Computed values

1. glassy SiO2, one H2O molecule, most stable site in a single supercell, center 2.94 Å from the nearest unperturbed host atom, shortest guest–host distance d(H–O) = 2.23 Å: rev-vdW-DF2 on r2SCAN+rVV10 geometries (remark: not checked against measurements; a learned potential made the glass) solution energy (from the free gas, negative if bound) -0.50 eV